Crystal; System; Method; Remark; Average distance between the defect H and its 4 neighbouring Cu atoms in a supercell of 72 lattice sites sampled at a single k-point [angstrom]
cuprite (Cu2O); oxygen vacancy adjacent to a hydrogen interstitial (V_O–H_i), charge +1, D2d but nearly Td symmetry; HSE06 at r²SCAN's lattice; the H fills the vacancy; 1.646